First-principles data

formula & symmetry & system & method & calculated minimum direct energy gap [eV] \\
\hline
LiAlSnPbO$_{6}$ & R3 & - & r²SCAN & 1.818 \\
C$_{7}$H$_{8}$N$_{4}$Te & P2$_{1}$ & (010) plane strained biaxially by -2% & HISS & 2.643 \\